crystal; system; functional; remark; oxygen partial atomic charge (IAO scheme, ground state) [e]
a-SiO2/a-InGaZnO4 stack (model 2); "O atom (bonded to 1 N at 1.24 Å and 1 Zn at 2.21 Å with an angle of 99°; bonded to the added N; 2.4 Å into the amorphous InGaZnO4 from the interface) at an O vacancy with added N (charge +5; 2.8 Å into the amorphous InGaZnO4 from the interface) in a stack"; HSE06; "one small model of the interface; includes a wider rearrangement of the stack; an unsure alignment; atoms move off their sites; the defect has rebonded away from its first site"; -0.40
film of SiO2 on (001) Si0.75Ge0.25 fully strained to Si; "O atom (bonded to 2 Si at 1.63 to 1.66 Å with an angle of 130°; 3.4 Å from the defect's centre; 0.8 Å into the amorphous SiO2 from the interface) at a Si dangling bond (backed by three Si) (charge 0; spin moment 1 μB; 0.8 Å into the Si0.75Ge0.25 from the interface) in a stack"; HSE06; "one small model of the interface; the alloy is an ordered stand-in"; -0.89
HfO2/SiO2 bilayer on (001)-oriented Si0.75Ge0.25 epitaxially strained to the Si lattice; "O atom (bonded to 2 Si at 1.65 to 1.66 Å with an angle of 142°; 2.1 Å from the defect's centre; 0.1 Å into the Si0.75Ge0.25 from the Si0.75Ge0.25/SiO2 interface at the channel's upper face) at a Si dangling bond (backed by one Ge, one O and one Si) with added F (charge 0; 0.2 Å into the Si0.75Ge0.25 from the Si0.75Ge0.25/SiO2 interface at the channel's upper face) in a stack"; HSE06; "one small model of the interface; the alloy is an ordered stand-in"; -0.89
non-crystalline HfO2 layer over a non-crystalline Al2O3 underlayer; "O atom (bonded to 1 Al at 1.80 Å and 3 Hf at 2.21 to 2.33 Å; 2.6 Å from the defect's centre; 1.5 Å into the amorphous HfO2 from the interface) at interstitial H (charge -1; 0.1 Å into the amorphous HfO2 from the interface) in a stack"; HSE06; "one small model of the interface; includes a wider rearrangement of the stack"; -0.84